Calculated properties

HSE gives Ni2CuGa in I-4m2 (remark: doubtful: it includes the strain energy of another functional's geometry) an enthalpy of formation of -0.19 eV/atom.

PET-OMat-S (machine-learned potential) gives TlCu3Se2 in C2/m an enthalpy of formation of -0.20 eV/atom.

TM gives GaNi<sub>2</sub>Pt in P4/mmm, #123 a volume per atom of 12.3 Å^3/atom.

DD-PBE0 gives Zn<sub>4</sub>MgSSe<sub>4</sub> in R3m, #160 (at a pressure of 1.5 GPa) a calculated band gap E<sub>g</sub> of 2.77 eV.

HSE gives Zn<sub>2</sub>AuNiSr in Cmcm, #63 an enthalpy of formation of -0.32 eV/atom.

r²SCAN gives Al<sub>2</sub>BaPo<sub>4</sub> in I422, #97 a volume per atom of 38.7 Å^3/atom.

GFN1-xTB (tight binding) predicts that Si<sub>2</sub>SnGe in Cc, #9 (uniaxial strain ∥ [001]: +1%) has a lowest zone-centre optic mode frequency (negative when imaginary) of 45.10 cm⁻¹.

GGA-PBEsol predicts that Zr2Au3Ag in P4mm has a density of states within about 0.2 eV of the Fermi energy of 0.535 states/eV per atom, a G<sub>VRH</sub> of 33.60 GPa, an E<sub>VRH</sub> of 94.09 GPa, a C<sub>11</sub> of 168.0 GPa, a C<sub>12</sub> of 165.6 GPa and a C<sub>13</sub> of 120.7 GPa.